## Ti2TaNbC3 in P2_1/m, 2:2 superlattice
r2SCAN meta-GGA results
mean separation ⟨d⟩ between niobium and its 4 closest neighbors: 2.173 Å
mean separation ⟨d⟩ between tantalum and its 4 closest neighbors: 2.165 Å

## Ti2Nb2C3 in C2/m
r2SCAN meta-GGA results
mean separation ⟨d⟩ between niobium and its 4 closest neighbors: 2.173 Å